Formula & Space group & Theory & Result \\
\hline
F4 Hg1 Tl4 & I4/m & r2SCAN+rVV10 & electron effective mass in the ab plane 0.33 m₀; me*[001] 0.44 m₀ \\
CsMgSbS3 & P21/m & r2SCAN+rVV10 & me*[010] 0.20 m₀; electron effective mass along a 2.8 m₀ \\
Ca3 Ir1 O6 & R-3 & DFT-r2SCAN & electron effective mass in the ab plane 5.4 m₀; me*[001] 6.9 m₀ \\
ordered inverse spinel Mg2MnO4 & - & r2SCAN+U & electron effective mass in the ab plane 4.4 m₀; me*[001] 7.6 m₀ \\